[LAK on r2SCAN geometries] reduced-density amorphous InGaZnO4 (ρ = 5.53 g cm⁻³), O atom (bonded to 1 In, 1 Ga and 1 Zn; 3.23 Å from the defect) at interstitial H (charge +1; as a hydroxyl; nearest metals Ga at 2.3 Å, Ga at 2.3 Å, Zn at 2.5 Å, In at 2.9 Å and In at 3.0 Å) (remark: such values missed their lab check; a learned potential made the glass; includes a lasting rearrangement of the glass): C_Q(¹⁷O) = 4.66 MHz
[ωB97M-V//ωB97X-D3(BJ)] gaseous RhCl4, name: rhodium tetrachloride (remark: spin-contaminated): Cl 3p character of the orbital vacated on vertical ionization = 58 %, Rh 4d character of the orbital vacated on vertical ionization = 41 %, RMS radius of the orbital vacated by vertical ionization = 1.9 Å
[transition-state theory on r2SCAN+rVV10 (no better than guessing on published processes)] pristine Mo(110) compared to a-SiO2 with a surface OH density of 4.1 per nm², initial uptake of MoOCl4 after the inhibitor ethanol (100 Pa; a full layer wherever it stays), precursor at 10 Pa (remark: this method missed its lab check on sticking probabilities; first steps on ideal surfaces, not a film's selectivity; one patch of a glass that a learned potential made; the slab has a lower form; this approach missed its lab check on selectivity; uptake on Mo(110) is rough): log10 of the uptake rate ratio of Mo(110) to SiO2 at 250 °C = 1.2
[transition-state theory on ωB97M-V//r2SCAN+rVV10] methylated amorphous SiO2 with 2.8 × 10¹⁴ Si-CH3/cm² and 1.4 × 10¹⁴ OH/cm² (SiOCH model), reaction CH3O3S* + H2 → MeSO3H + H* at a full inhibitor layer of methanesulfonic acid (bound by MeSO3H + OH* → CH3SO3* + H2O; 0.7 per nm²), 1.45 nm² cell, gas at 10 Pa (remark: r2SCAN+rVV10 missed its lab check on layers' densities and losses; one patch of a glass that a learned potential made; the slab may have a lower form): Arrhenius activation energy for reaction from the adsorbed state (250 °C) = 1.90 eV, lg(k/s⁻¹) for the reaction starting from the adsorbed state, 250 °C = -9.3, log10 of the reverse rate constant in s⁻¹ at 250 °C = 2.1, Arrhenius desorption energy E_des of the gaseous product, T = 250 °C = 0.45 eV, log10 of the desorption rate constant of the gaseous product in s⁻¹ at 250 °C = 11.9, log10 of the reaction probability per surface collision at 250 °C = -21.3
[transition-state theory on HSE06-D3(BJ)//r2SCAN+rVV10] bare anatase TiO2(101), etch step CH3Cl(g) → CH3 (on 1 O) + Cl (on 1 Ti) (CH3Cl breaking its C-Cl bond), 1.16 nm² cell (remark: not checked against measurements): log10 of the reaction rate per free site (s⁻¹) from the gas at 1 Torr and 25 °C = -17.3, log10 of the reaction rate per free site (s⁻¹) from the gas at 1 Torr and 250 °C = -9.1, log10 of the reaction rate per free site (s⁻¹) from the gas at 1 Torr and 600 °C = -4.6, lg(k/s⁻¹) at 25 °C, reactant already adsorbed = -17.0, lg(k/s⁻¹) at 250 °C, reactant already adsorbed = -4.6, lg(k/s⁻¹) at 600 °C, reactant already adsorbed = 2.0
[r2SCAN ΔSCF on r2SCAN+rVV10 geometries] clean NiSi(010) (Pnma setting, b the shortest axis), surface Ni atom (bonded to 4 Si, and to As of the adsorbate; 0.2 Å above the adsorbate-free surface's top heavy atom) beside intact adsorbed AsH3, coverage 0.89 per nm² (remark: its lab check passed, but had no case like this; the thin slab distorts; the surface is metastable, as it has a lower form; its calibration, in a metal, may not carry over; at best metastable, as a reacted form is lower): Fermi-referenced Ni 2p3/2 XPS binding energy calibrated to a single measured peak = 853.19 eV
[ωB97M-V//ωB97X-D3(BJ)] gaseous TiCl2(NH2), name: amidodichlorotitanium: cation relaxation energy (E_relaxed − E_neutral geometry) = -0.27 eV, ΔE for anion relaxation from the neutral equilibrium structure = -0.43 eV
[r2SCAN+rVV10] t-phase ZrO2 (space group P42/nmc) with 6.25 cation% Ti, clamped to the polar phase's (001) plane at -2% biaxial strain, in its own lowest orientation, one quasi-random Zr30Ti2O64 cell: mean Z* of Ti = 5.15 e, mean Z* of Zr = 5.44 e, mean Z* of O = -2.71 e